Compound & Symmetry & System & Theory & Remark & Result \\
\hline
KCuH$_3$ & I4/mcm & (001) in-plane biaxial strain of -1.5% & PET-OMAD-S (machine-learned potential) & without LO-TO splitting & highest zone-center phonon frequency 1520 cm-1 \\
Ba$_2$ScNbO$_6$ & P4/mmm & -0.5% uniaxial deformation along [110] & r2SCAN & - & volume 14.0 Å³/atom \\